Computed values

threefold-coordinated Ge atom bonded to two Ge and one O, close to the Al2O3/Ge(001) interface, 0.3 Å into the Ge from interface 2, the lower (001) face of Ge against Al2O3, total charge 0, reaction: Ge• + NH3 → Ge-NH2 + H; r2SCAN (remark: one path at one site in one model; the bonds that change differ from those named; the released atom ends up bonded, not free; not checked against measurements); energy of the reaction-path end point relative to the neutral dangling bond and NH3 at infinite separation: 0.47 eV
a Si dangling bond (backed by three Si) near the interface of HfO2 on Si(001), 0.6 Å into the Si from interface 1, the upper (001) face of Si against HfO2, total charge 0, reaction: Si• + NH3 → Si-NH2 + H; HISS (remark: one path at one site in one model; the bonds that change differ from those named; the released atom ends up bonded, not free; the products have a lower arrangement; not checked against measurements); energy of the reaction-path end point relative to the neutral dangling bond and NH3 at infinite separation: 0.77 eV